Calculated properties

- La6InBi2Te3 (space group C2/m): r2SCAN+rVV10 field gradient Vzz (In) 7.34 ×10²¹ V/m², field gradient's asymmetry (In) 0.13, quadrupole coupling size (In) 137 MHz, highest NQR line (In) 22.8 MHz, field gradient Vzz (Bi) 4.47 ×10²¹ V/m², field gradient's asymmetry (Bi) 0.11
- MnCo3 (space group P-6m2): r2SCAN field gradient Vzz (Mn) -2.63 ×10²¹ V/m², field gradient's asymmetry (Mn) 0.00, quadrupole coupling size (Mn) 21.0 MHz, highest NQR line (Mn) 6.30 MHz
- Cu2MgGeTe4 (space group I-42m): r2SCAN+rVV10 field gradient Vzz (Te) 46.4 ×10²¹ V/m², field gradient's asymmetry (Te) 0.02
- orthorhombic La2CuO4: r2SCAN+U field gradient Vzz (La) -18.7 ×10²¹ V/m², field gradient's asymmetry (La) 0.05, quadrupole coupling size (La) 93.1 MHz, highest NQR line (La) 19.9 MHz, field gradient Vzz (Cu) -12.6 ×10²¹ V/m², field gradient's asymmetry (Cu) 0.08
- Y5Ni2Al3 (space group Cmcm): r2SCAN field gradient Vzz (Ni) 6.08 ×10²¹ V/m², field gradient's asymmetry (Ni) 0.16, quadrupole coupling size (Ni) 23.8 MHz, highest NQR line (Ni) 12.0 MHz
- ordered KI0.5Br0.5 (space group R-3m): r2SCAN+rVV10 field gradient Vzz (K) 0.041 ×10²¹ V/m², field gradient's asymmetry (K) 0.00, quadrupole coupling size (K) 0.060 MHz, highest NQR line (K) 0.030 MHz, field gradient Vzz (I) 3.29 ×10²¹ V/m², field gradient's asymmetry (I) 0.00
- FrYS2 (space group R-3m): r2SCAN+rVV10 field gradient Vzz (Fr) -44.9 ×10²¹ V/m², field gradient's asymmetry (Fr) 0.00, field gradient Vzz (Y) 2.59 ×10²¹ V/m², field gradient's asymmetry (Y) 0.00, field gradient Vzz (S) -0.24 ×10²¹ V/m², field gradient's asymmetry (S) 0.00
- BaAgInF6 (space group P312): r2SCAN field gradient Vzz (Ag) 3.65 ×10²¹ V/m², field gradient's asymmetry (Ag) 0.00, field gradient Vzz (Ba) -1.17 ×10²¹ V/m², field gradient's asymmetry (Ba) 0.00, quadrupole coupling size (Ba) 6.67 MHz, highest NQR line (Ba) 3.33 MHz